Within DFT (PBE), HfO$_{6}$Pb$_{2}$Ti [P4mm] (+0.8% biaxial strain in the (001) plane) (remark: doubtful) is found to have an average electron effective mass of 0.87 m_e.
Bi$_{2}$GeSb$_{2}$Te$_{7}$ [P$\bar{3}$m1] was studied in DFT (r2SCAN), where its average electron effective mass equals 0.14 m_e.
titanium orthosilicate (TiSiO$_{4}$) [F$\bar{4}$3m] (started as F-43m) was studied in AM05, where its average electron effective mass equals 3.65 m_e.
CdI2-type hafnium disulphide (+2% uniaxial strain along [1-100], other dimensions held) was studied in GLLB-SC, where its average electron effective mass equals 0.64 m_e.
Within DFT (PBE), Al$_{3}$GaO$_{6}$ [R3] (+0.8% biaxial strain in the (0001) plane) is found to have an average electron effective mass of 0.36 m_e.
An ultrathin sheet of GeSb$_{4}$SnTe$_{8}$ was studied in DFT (PBEsol), where its average electron effective mass equals 0.10 m_e.
Within RPBE, O$_{8}$Si$_{3}$Sn [P3] is found to have an average electron effective mass of 1.05 m_e.
Within DFT (PBEsol), HZO (HfZrO$_{4}$) [Pc] (+1.5% uniaxial strain along [001]) is found to have an average electron effective mass of 1.54 m_e.
AlBNAs [P-6m2] (+1% biaxial strain in the (0001) plane) was studied in SCAN, where its average electron effective mass equals 0.27 m_e.
Within r2SCAN+D3(BJ), HfSSe [P3m1] (+1.5% biaxial strain in the (0001) plane) is found to have an average electron effective mass of 0.60 m_e.
S$_{2}$SeZn$_{3}$ [Cm] (-0.8% uniaxial strain along [100]) was studied in DFT (PBEsol), where its average electron effective mass equals 0.15 m_e.
AlInO$_{3}$ [R$\bar{3}$c] was studied in DFT (PBE), where its average electron effective mass equals 0.27 m_e.
Within DFT (LDA), Cd$_{3}$Te$_{4}$Zn [Cm] (+3% biaxial strain in the (001) plane, other dimensions held) is found to have an average electron effective mass of 0.05 m_e.
Within r2SCAN+rVV10, bismuth monochloride (BiCl) [C2/m] is found to have an average electron effective mass of 0.21 m_e.
Li$_{2}$O$_{6}$SbTa [R$\bar{3}$] was studied in WC, where its average electron effective mass equals 0.64 m_e.
Co$_{2}$LiNaO$_{4}$ [C2/m] was studied in RPBE (remark: doubtful), where its average electron effective mass equals 1.38 m_e.
Within DFT (PBE), AuCl$_{6}$Na$_{2}$Y [Fm$\bar{3}$m] (at 4 GPa) is found to have an average electron effective mass of 0.42 m_e.
Within DFT (PBE), AgLi$_{2}$Sb [Cmcm] (remark: doubtful: the gap is so narrow that the bands may be inverted) is found to have an average electron effective mass of 0.19 m_e.
zirconium(IV) sulfide (ZrS$_{2}$) [P4$_{2}$/nmc] was studied in vdW-DF-cx, where its average electron effective mass equals 0.16 m_e.
Within PBEsol+D3, strontianite (strontium carbonate) [Pnma] (on the lattice of CaCO3) is found to have an average electron effective mass of 1.05 m_e.
Within DFT (PBE), LiMnAsO4 [I-4] is found to have an average electron effective mass of 0.45 m_e.
An ultrathin sheet of HfS$_{2}$Se$_{6}$Ti$_{3}$ (on the lattice of HfSn3Se6S2) was studied in DFT (r2SCAN), where its average electron effective mass equals 0.41 m_e.
Within DFT (PBE), Nb$_{2}$O$_{10}$TaV [P$\bar{4}$] (-3.6% biaxial strain in the (001) plane, other dimensions held) (remark: doubtful) is found to have an average electron effective mass of 1.23 m_e.
Pb2SnTiO6 [Pmm2] was studied in DFT (r2SCAN) (remark: doubtful), where its average electron effective mass equals 0.64 m_e.
Within DFT (PBE), O$_{6}$Si$_{2}$Ti [C222] (at 4 GPa) (remark: doubtful) is found to have an average electron effective mass of 2.89 m_e.
Within r2SCAN+rVV10, hexagonal boron nitride (-4.5% biaxial strain in the (0001) plane, other dimensions held) is found to have an average electron effective mass of 0.55 m_e.
F$_{10}$HfSn$_{3}$ [Pmmm] (at 12 GPa) was studied in DFT (PBE), where its average electron effective mass equals 0.41 m_e.
Within DFT (PBEsol), Mo$_{2}$O$_{12}$TeW [Cm] (-1.5% biaxial strain in the (001) plane) is found to have an average electron effective mass of 0.84 m_e.
Within DFT (PBEsol), Al$_{5}$InN$_{6}$ [Cm] (+2.4% biaxial strain in the (100) plane) is found to have an average electron effective mass of 0.26 m_e.
Al$_{2}$AsIn$_{2}$P$_{3}$ [R3m] (-1.2% biaxial strain in the (0001) plane) was studied in RPBE, where its average electron effective mass equals 0.28 m_e.
Within PBEsol+SOC, S$_{8}$Sn$_{3}$Ti [R$\bar{3}$m] is found to have an average electron effective mass of 0.63 m_e.
Within BLYP, CdMg$_{3}$O$_{4}$ [Pm$\bar{3}$m] (-2% biaxial strain in the (001) plane) is found to have an average electron effective mass of 0.25 m_e.